Compound, Space group, Case, Theory, Remark, Result
amorphous Si3N4 with 4.3 NH2 and 4.3 NH per nm², -, "etch step (*N)2SiF2 + HF(g) → (*N)SiF3 + *NH (HF breaking the Si-N back bond; once the site has reacted with 1 HF), at the Si that starts bonded to F at 1.59, F at 1.60, N at 1.72 and N at 1.73 Å, whose 1.72 Å bond breaks, 1.16 nm² cell", RPBE//r2SCAN+rVV10, "r2SCAN+rVV10 missed its lab check on barriers; its edge-sharing tetrahedra may be unusually reactive; one patch of a glass that a learned potential made; one site of one small amorphous model; the surface is metastable, as it has a lower form", intrinsic activation barrier (referenced to the adsorbed reactants) 1.36 eV; transition-state energy relative to the separated reactants 0.95 eV; reverse barrier 1.60 eV
adsorbate-free Ir(111) surface, -, "ordered monolayer of the phosphonic acid C11H23O3P (R-PO(OH)2 → RPO3H* + ½ H2, R = undec-10-enyl), surface density 5.24 molecules per nm², 1 in each cell", rev-vdW-DF2, not checked against measurements, bare-substrate work function 5.79 eV
"conversion of the ethyl ligand to ethylidene, Ru(C2H5)Cp(CO)2* → Ru(CH3CH)Cp(CO)2* + H*, on Ru(0001) bearing 7.5 CO per nm²", -, supercell area of 1.59 nm², rev-vdW-DF2, this method missed its lab check on clean surfaces' barriers, "activation energy (Ea) relative to the adsorbed reactant state 0.30 eV; ETS − E(gas-phase reactant) -2.20 eV; change in transition-state energy from the clean surface, with both energies relative to the gas 0.33 eV"
bare molybdenum (110) substrate, -, "band of the rock of CH3 bonded to N (mixed with the antisymmetric N-C stretch of CH3 bonded to N; the 4th highest in wavenumber of 4 such; one mode per cell) at the reacting site after the step SiMe3(NMe2) → SiMe3* + NMe2*, 1.1 nm² surface cell", PBEsol, such values missed their lab check in r2SCAN+rVV10; the product may have lower forms, harmonic frequency 993 cm⁻¹
amorphous In-Ga oxide (In:Ga = 2:1), -, "O atom (neighbours Ga at 1.88 Å (which has 5 O), In at 2.03 Å (4 O), In at 2.28 Å (6 O), In at 2.31 Å (6 O); 3.87 Å from the defect) at an O vacancy (charge +2; the missing O was bonded to 2 In and 1 Ga; nearest metals Ga at 2.0 Å, In at 2.0 Å, In at 2.5 Å, In at 3.4 Å and In at 3.4 Å)", HSE06 ΔSCF on r2SCAN geometries, "not checked against measurements; a learned potential made the glass; without the cell's charged background, about 0.2 eV higher per unit of positive charge", ΔEB(O 1s) with respect to the pristine-film O average 0.58 eV
perovskite BaZrO3 with 1 Zr vacancy and 2 O vacancies in 8 formula units, -, "lowest arrangement found, stress-free, space group Pm, pseudocubic axes a ≤ b ≤ c", PBEsol on r2SCAN+rVV10 geometries, this method missed its lab check, high-frequency dielectric constant along a 4.63; b-axis optical permittivity 4.63; ε∞ (E ∥ c) 4.61
zinc blende Si0.5Ge0.5, -, "germanium vacancy neighboring an interstitial oxygen atom (V_{Ge}–O_{i}), an ordered alloy, charge 0, C2v symmetry, local vibrational mode: the highest of 5, an asymmetric Si-O-Si stretch", RPBE at r2SCAN's lattice, -, harmonic wavenumber for a supercell of 64 lattice sites with single-k-point sampling 790 cm⁻¹
bare Cu(110), -, "C atom (in C2H5Zn; bonded to 3 H and C) of the adsorbed product of the step ZnEt2 → ZnEt* + Et*, coverage 0.93 per nm²", r2SCAN ΔSCF on r2SCAN+rVV10 geometries, "its lab check passed, but had no case like this; the product may have lower forms", "EB(C 1s) (EF = 0, calibrated to one experimental line) 284.25 eV"
F-terminated amorphous HfO2 (6.7 F nm⁻²), -, "Cl atom (bonded to Ti, and to Hf of the surface) of intact adsorbed TiCl4, surface coverage 0.84 nm⁻²", r2SCAN+rVV10, "one small patch, and a learned potential made the glass; the surface is metastable, as it has a lower form; a bond of the surface opens", Cl–Ti bond length 2.29 Å; adsorbate–surface Cl–Hf bond length 3.16 Å; z − z(top heavy atom of the adsorbate-free surface) -1.4 Å
c-In2O3, -, "molybdenum at the indium position (Mo_{In}), charge +1, spin 1, on the In site with 6 O at a mean 2.19 Å, about C2 symmetry, nucleus: In with 6 O at 2.11 to 2.24 Å, 3.85 Å from the atom with the most spin, mean of 2 alike", PBEsol on HSE06 geometries, "rough, as it's sensitive to the k-mesh; the isotropic part lacks core polarization", isotropic hyperfine coupling constant a_iso for ¹¹⁵In 20.1 MHz; anisotropic ¹¹⁵In hyperfine interaction constant b (A∥ = a + 2b) 0.30 MHz
α-cristobalite SiO2(101) at a hydroxyl coverage of 4.9 nm⁻² (one OH per silanol Si), -, "reaction O-WF5* + tBuOH → O-WF4(OtBu)* + HF (co-reactant's ligand exchange; following O-H* + WF6 → O-WF5* + HF; the grafted W is bonded to one O of the surface), cell area 1.63 nm²", transition-state theory on rev-vdW-DF2//r2SCAN+rVV10, r2SCAN+rVV10 missed its lab check on barriers; a higher saddle may lie on the way, "log10 k for the surface reaction of the adsorbed reactant (k in s⁻¹, 100 °C) -1.5; log10 k for the surface reaction of the adsorbed reactant (k in s⁻¹, 200 °C) 1.3; log10 k for the surface reaction of the adsorbed reactant (k in s⁻¹, 300 °C) 3.2; log10 k for the surface reaction of the adsorbed reactant (k in s⁻¹, 400 °C) 4.5"
Ag-doped Σ9 (114)[1-10] symmetric tilt grain boundary of fcc Rh, -, "solute in place of a boundary-plane Rh atom, 1 per 1.23 nm²", r2SCAN, this method missed its lab check, energy change on moving the solute from a substitutional site in bulk Rh to the segregation site -0.26 eV
A-type La2O3, -, "zinc at the lanthanum position (Zn_{La}), charge +1, spin 1, about Cs symmetry, nucleus: La with 7 O at 2.34 to 2.79 Å, 2.79 Å from the atom with the most spin, mean of 2 alike", PBEsol on HSE06 geometries, "a lower, rearranged state exists", net spin within the atom's Voronoi cell -0.005 electrons
monoclinic ZrO2, "P21/c, No. 14", "titanium at the zirconium position neighboring an oxygen vacancy (Ti_{Zr}–V_{O}), charge 0, spin 1, on the O site with 3 Zr at a mean 2.09 Å, about C1 symmetry, nucleus: Zr with 6 O at 2.03 to 2.26 Å, 3.39 Å from the atom with the most spin", r2SCAN on HSE06 geometries, hardly checked against measurements for such a metal; the isotropic part lacks core polarization; in a test radical the isotropic part was over 25% off the all-electron value, ⁹¹Zr dipolar hyperfine term T (A∥ = a_iso + 2T) -4.53 MHz
amorphous InGaZnO4 of low density (5.24 g/cm³), -, nearest metal to an H on metal at an O vacancy holding two H (charge 0), HSE06 ΔSCF on r2SCAN geometries, not checked against measurements; a learned potential made the glass; some sites include a lasting rearrangement of the glass, "Ga 2p BE shift vs. the defect-free film's Ga mean (average of 9 Ga sites) 0.14 eV; ΔEB(Ga 2p) relative to the Ga average in the defect-free film (minimum of 9 Ga sites) -0.10 eV; highest Ga 2p core-level shift among 9 Ga sites, relative to the mean Ga 2p binding energy of the defect-free film 0.28 eV; 1σ spread of the Ga 2p core-level binding-energy shift over 9 sites where that atom is Ga 0.16 eV"
Co, "P63/mmc, No. 194", "self-supporting film (orientation (0001), thickness 1.19 nm), thickness: 6 atomic layers, top-side adsorbate: ordered F at 9.6 atoms/nm², temperature: 300 K, transport direction: [11-20]", RPBE on rescaled PBEsol geometries, not checked against measurements; for the clean film: a lower magnetic state may have been missed, fraction of the adsorbate-free film's ballistic conductance along the same lattice direction 0.763
bixbyite Y2O3, -, "chlorine at the oxygen position (Cl_{O}), charge -1, spin 1, about C1 symmetry, nucleus: Y with 5 O at 2.18 to 2.45 Å and 1 Cl at 2.66 Å, with the most spin", HSE06, "hardly checked against measurements for such a metal; the orbital term is left out, and may be large; the isotropic part lacks core polarization", isotropic hyperfine constant a of yttrium-89 -44.4 MHz; Y-89 axial HFCC b (A∥ = a_iso + 2b) -2.42 MHz
amorphous ternary oxide containing indium and gallium in a mole ratio of 1 to 1, -, "O atom (bonded to 1 In and 2 Ga; 2.01 Å from the defect) at an O vacancy holding two H (charge 0; as two H on metals; the missing O was bonded to 3 Ga; nearest metals Ga at 1.6 Å, Ga at 2.1 Å, Ga at 2.4 Å, In at 3.3 Å and Ga at 3.4 Å)", r2SCAN, such values missed their lab check; a learned potential made the glass; includes a lasting rearrangement of the glass, ¹⁷O quadrupole coupling constant (C_Q) 5.76 MHz; EFG asymmetry parameter η 0.18
"In-Ga-Zn oxide (amorphous, 5:1:6 metal atomic ratio)", -, "O atom (neighbours In at 2.16 Å (which has 5 O), In at 2.16 Å (5 O), In at 2.26 Å (5 O), In at 2.27 Å (6 O); 2.71 Å from the defect) at an O vacancy (charge +2; the missing O was bonded to 3 In; nearest metals In at 2.1 Å, In at 2.3 Å, In at 2.4 Å, In at 3.0 Å and In at 3.2 Å)", HSE06 ΔSCF on r2SCAN geometries, "not checked against measurements; a learned potential made the glass; without the cell's charged background, about 0.2 eV higher per unit of positive charge", ΔEB(O 1s) with respect to the pristine-film O average 0.34 eV
Ti2CN, "I41/amd, No. 141", "interstitial boron diffusion, [001] direction, where diffusivity is lowest", r2SCAN + harmonic transition-state theory, "not checked against measurements; most of the impurity would be trapped at vacancies, so a measured diffusivity would be lower", log₁₀[D(100 °C)/(m² s⁻¹)] -22.7; log₁₀[D(400 °C)/(m² s⁻¹)] -15.5; log₁₀[D(800 °C)/(m² s⁻¹)] -12.1; Arrhenius activation energy Ea of diffusion at 400 °C 1.20 eV; base-10 logarithm of the Arrhenius prefactor for diffusion in m²/s at 400 °C -6.5
clean β2(2×4) reconstruction of InAs(001), -, "reaction Zn(C2H5)2(g) → ZnC2H5* + C2H5* (dissociative adsorption; ZnC2H5 goes to the As atom and C2H5 to the In atom) at a threefold atom at the trench's edge and the dimer atom that it bears (bare In and bare As), 2.96 nm² supercell", rev-vdW-DF2//r2SCAN+rVV10, r2SCAN+rVV10 missed its lab check on barriers, transition-state energy relative to the adsorbed state 0.42 eV; transition-state energy relative to the separated reactants -0.37 eV; reverse barrier 0.59 eV; overall kinetic barrier (largest cumulative energy climb between any state and a later one) 0.42 eV
aqueous cleavage of the Si-N bond of Si(NHSiH3)(NH2)2-NH2 (a cluster model of silicon nitride) by the HO2⁻ anion with its O-O bond intact, -, "3 additional explicit water molecules, 1 M etchant, associative mechanism", PBE0-D3(BJ)/SMD//B3LYP-D4, this method missed its lab check, "free energy of the pre-reaction complex with respect to the isolated reactants at 25 °C 13.7 kJ/mol; Gibbs energy of activation Δ‡G for TS1 measured from the isolated reactants (formation of the Si-O bond, 25 °C) 40.6 kJ/mol; Gibbs free energy at 25 °C of adduct intermediate Int1 referenced to the infinitely separated reactants 32.9 kJ/mol; ΔG of TS2 vs. separated reactants (H transfer, 25 °C) 32.2 kJ/mol; Gibbs free energy of the second intermediate (adduct) relative to the separated reactants at 25 °C 12.1 kJ/mol; free energy of the third transition state (Si-N bond breaking) with respect to the isolated reactants at 25 °C 15.7 kJ/mol"
adsorbate-free Pd(111) surface, -, "ordered monolayer of the thiol C8H18S (R-SH → RS* + ½ H2, R = octyl), surface density 5.09 molecules per nm², 1 in each cell", rev-vdW-DF2, this kind of calculation missed its lab check; r2SCAN+rVV10's magnetism here may be an artefact; such tilts were far too large, cant angle of the chains from the surface normal 30 deg
α-Al2O3, R-3c, "Os on Al's site, charge +3, spin 1, about C1 symmetry, nucleus: O with 3 Al at 1.92 to 2.13 Å and 1 Os at 1.96 Å, 1.96 Å from the atom with the most spin", r2SCAN on HSE06 geometries, in a test radical the isotropic part was over 25% off the all-electron value, isotropic ¹⁷O hyperfine constant A_iso -6.53 MHz; uniaxial hyperfine constant b of the oxygen-17 nucleus (A∥ = a + 2b) 3.82 MHz
additional F atom in a-Ta75Si25, -, "in one cell, highest saddle point of the easiest endless diffusion path, with Ta neighbours at 2.14, 2.17, 2.29 and 2.31 Å, ZPE neglected", RPBE on rescaled r2SCAN geometries, "not checked against measurements; a most stable site has a host atom moved to another place, and a lower one may have been missed; for H in metallic glasses such barriers are mostly above the measured ones; a learned potential made the glass", diffusivity activation energy (Ea) 1.48 eV
"bare tetragonal SrTiO3(001), TiO2-ended", -, "ordered monolayer of the thiol C10H5F17S (R-SH → RS* + H*, R = 1H,1H,2H,2H-perfluorodecyl, H* on a surface anion), 1.65 molecules per nm², 1 per cell", r2SCAN+rVV10 on rev-vdW-DF2 geometries, this kind of calculation missed its lab check; such changes were mostly too negative, "ΔΦ (vacuum level shift, no band bending) 0.31 eV"
"aqueous cleavage of the Si-O bond of Si-OH at a corner of the cage Si4O6, whose other corners bear H (a cluster model of SiO2) by water (helped by H3PO4)", -, "3 additional explicit water molecules, 1 M etchant, associative mechanism", PBE0-D3(BJ)/SMD//B3LYP-D4, "this method missed its lab check; in ωB97M-V/SMD it lies below a neighboring minimum, so is no barrier from that side; a structure keeps a stray imaginary mode", free energy of the second transition state (2 hydrogen transfers) with respect to the isolated reactants at 25 °C 49.1 kJ/mol
ordered Hf0.5Zr0.5O2, "Pc, No. 7", "gallium at the hafnium position neighboring nitrogen at the oxygen position (Ga_{Hf}–N_{O}), polar orthorhombic phase, Hf and Zr in alternate (001) planes, charge +3, spin 1/2, on the O site with 1 Hf and 2 Zr at a mean 2.11 Å, about C1 symmetry, nucleus: Hf with 7 O at 2.09 to 2.27 Å, 2.98 Å from the atom with the most spin", HSE06, the isotropic part lacks core polarization, principal component of A(¹⁷⁷Hf) with the smallest absolute value 18.1 MHz; principal component of A(¹⁷⁷Hf) with the second-largest magnitude 18.2 MHz; hafnium-177 hyperfine interaction tensor eigenvalue farthest from zero 23.6 MHz
aqueous cleavage of the Si-N bond of SiCl(OH)2-NHSiH3 (a cluster model of nitride with leftover Cl) by HO2⁻ (keeping its O-O bond), -, "3 additional explicit water molecules, 1 M etchant, associative mechanism", DLPNO-CCSD(T)/CBS//B3LYP-D4 plus ωB97M-V/SMD solvation, this method missed its lab check, "free energy of the pre-reaction complex with respect to the isolated reactants at 25 °C -26.3 kJ/mol; Gibbs energy of activation Δ‡G for TS1 measured from the isolated reactants (formation of the Si-O bond, 25 °C) 20.4 kJ/mol; Gibbs free energy at 25 °C of adduct intermediate Int1 referenced to the infinitely separated reactants -33.9 kJ/mol; ΔG of TS2 vs. separated reactants (H transfer, 25 °C) 32.0 kJ/mol; Gibbs free energy of the second intermediate (adduct) relative to the separated reactants at 25 °C 1.4 kJ/mol; Gibbs free energy of TS3 (H transfer) relative to the separated reactants at 25 °C 25.1 kJ/mol"
cluster of 4 Al atoms on the bare InP(110) surface, -, "best structure from the search, no reaction with the substrate", PBEsol, the same calculation in r2SCAN+rVV10 missed its lab check; may include a change of the surface itself; the intact adatom is only metastable; rests on an intact structure that is metastable against reacting with the surface; the flat form isn't level, binding energy per atom relative to isolated adatoms (positive = bound) 0.43 eV; E_(N−1) + E1 − EN (adsorbed clusters and isolated adatom) 0.81 eV
HfSiO4, I41/amd, "Ni on Hf's site, charge -1, spin 3/2, about Cs symmetry, nucleus: O with 1 Si at 1.62 Å, 1 Ni at 2.13 Å and 1 Hf at 2.21 Å, 2.13 Å from the atom with the most spin", HSE06, -, isotropic ¹⁷O hyperfine constant A_iso -18.1 MHz; uniaxial hyperfine constant b of the oxygen-17 nucleus (A∥ = a + 2b) -3.66 MHz; ¹⁷O quadrupolar coupling constant CQ 3.74 MHz; EFG asymmetry parameter η 0.80; net spin within the atom's Voronoi cell 0.053 electrons; s contribution to the site's PAW-sphere spin magnetisation 0.007 electrons
Cu_Ti defect 5.1 Å beneath the Si/Ti-terminated (210) surface of TiSi, -, axes b < c < a, RPBE on rescaled rev-vdW-DF2 geometries, the same calculation in rev-vdW-DF2 missed its lab check on pure metals, energy to replace one titanium atom with copper using the elemental solids as reservoirs 2.75 eV